{"formula": "NH2/NH3-terminated GaN(0001) (3:1, one ligand on every top Ga) after NH2-to-Cl exchange at 8.6 sites/nm²", "case": "1.05 nm² surface cell", "xc": "r2SCAN+rVV10", "remark": "from a provisional projection; the polar slab has an unscreened field", "ICOHP(Cl-Ga), mean for added Cl bonded to 1 Ga [eV]": -6.62, "ICOBI-derived mean bond order of Cl–Ga bonds formed by added Cl having 1 Ga in the first coordination shell": 0.81}